DFT results

According to r2SCAN, Rh3IrAl4 (Pmmm) has a colour CIELAB (L*) of 72, a colour CIELAB (a*) of 2, a colour CIELAB (b*) of 3 and a colour CIELAB (C*) of 3.
At the r2SCAN level, Pd8Ge (I4/mmm) shows a colour CIELAB (L*) of 85, a colour CIELAB (a*) of 0.00, a colour CIELAB (b*) of 5 and a colour CIELAB (C*) of 5.